Computed values

compound, symmetry, system, method, remark, result, experimental value
BiCa2I, "R-3m, #166", in the unit cell of Sr2BiI, TASK, -, mean electron effective mass 0.57 electron masses, -
Fe6GeIn, "P4/mmm, #123", in the unit cell of Fe6AlGe, PBEsol, -, density of states within about 0.2 eV of the Fermi level 0.554 states/eV per atom; spin polarisation near the Fermi level -53.66 %; largest spin moment on one atom 2.305 μB, -
Be3Se5TeZn3, "P3m1, #156", -, TASK, -, mean electron effective mass 0.41 electron masses, -
Ca6LiN3Na2Se3, "C2/m, #12", "+3% (100) biaxial strain, out-of-plane dimension fixed", r2SCAN, -, mean distance to the nearest neighbour 2.459 Å; shortest distance from Na to its first shell of neighbours 2.308 Å; longest distance from Na to its first shell of neighbours 2.354 Å, -
Cl2PbSSr, "P2/m, #10", in the unit cell of SrCaSCl2, r2SCAN, -, calculated smallest direct gap 2.647 eV, -
ordered Hf0.75Ti0.25RhSi, "P-1, #2", -, PET-OMAD-S (machine-learned potential), -, transverse speed of sound in a polycrystal 2.904 km/s; elastic Debye temperature 390.5 K, -
HfS3Se5Sn3, "P3m1, #156", (0001) in-plane biaxial strain of +1%, rev-vdW-DF2, -, "median energy of the optical transitions 3.699 eV; energy relative to the unstrained cell 1.886 meV/atom; mean in-plane stress, positive in tension 1.239 GPa", -
Fe2In3, P-3m1, -, HSE06, -, net magnetic moment 0.97 μB per atom, -
F6MoRb2, "P-3m1, #164", -, LDA, -, density of states within about 0.2 eV of the Fermi level 0.836 states/eV per atom; spin polarisation near the Fermi level 100 %; largest spin moment on one atom 1.588 μB, -
CH4, I-43m, -, mBJ, -, median energy of the optical transitions 16.07 eV, -
β-cristobalite silica, "I-42d, #122", (100) in-plane biaxial strain of -1.2%, LDA, -, mean electron effective mass 0.62 electron masses, "SiO2 (amorphous): electron mass = 0.5 m_e (film, tunnelling effective mass, thermally grown thin oxide, Fowler-Nordheim tunnelling)"
AsBMnO, "Pmc21, #26", at 6 GPa, PBEsol, -, volume 12.1 Å³ per atom, -
Cd7Se5Te2, "R3m, #160", -, Stillinger-Weber (force field), -, elastic constant C44 24.87 GPa; Poisson's ratio (Hill average) 0.272; longitudinal speed of sound in a polycrystal 3.813 km/s; transverse speed of sound in a polycrystal 2.134 km/s; elastic Debye temperature 229.1 K, -
Rb4Te3Se, Pm, +3% biaxial strain in the (001) plane, M08-HX, -, calculated smallest direct gap 4.037 eV, -
B2Ba2MnO6, "C2/m, #12", without spin polarization, PBEsol, -, volume 11.8 Å³ per atom, -
NbZn2Tl, P4/mmm, -, MS-B86bl, -, formation energy 0.05 eV per atom, -
AsGa6P5, "C222, #21", -0.8% [010] uniaxial strain, GFN1-xTB (tight binding), -, "energy relative to the unstrained cell 0.312 meV/atom; uniaxial stress, positive in tension -0.547 GPa", -
Fe5MnNi6, Immm, -, TM, doubtful: it includes the strain energy of another functional's geometry, formation energy -0.05 eV per atom, -
Al6Ge5, "R-3c, #167", -, PBEsol, -, formation energy 0.05 eV per atom, -
HgTe6Zn5, "P1, #1", -, r2SCAN, -, density 6.671 g/cm³; mean distance to the nearest neighbour 2.696 Å; lattice constant a 4.370 Å; lattice constant b 7.490 Å; lattice constant c 10.73 Å; mean distance from the Te site to its first shell of neighbours 2.718 Å, -
Mg2Ni3Si, R-3m, "-3% uniaxial strain along [0001], other dimensions held", TM, -, "density of states within about 0.2 eV of the Fermi level 0.359 states/eV per atom; energy relative to the unstrained cell 11.56 meV/atom; uniaxial stress, positive in tension -9.538 GPa", -
Cs2F5In, "P4/mmm, #123", -, r2SCAN, -, volume 23.5 Å³ per atom, -
Nb7Ta4, "P-1, #2", -, PET-OMat-S (machine-learned potential), -, volume 18.3 Å³ per atom, -
AgLi5O4, "C2/m, #12", -, PBEsol+D3, -, mean electron effective mass 0.95 electron masses, -